B1 MgO, N at the O position next to B at the Mg position, charge +1, spin 1/2, about Cs symmetry, nucleus: Mg with 5 O at 2.04 to 2.13 Å and 1 N at 2.25 Å, 2.25 Å from the atom with the most spin, mean of 2 alike by r2SCAN on HSE06 geometries (remark: this charge is never the stable one) => magnesium-25 quadrupole coupling constant eQV_zz/h 3.74 MHz, spin-up minus spin-down electron count in the atom's Voronoi cell 0.006 electrons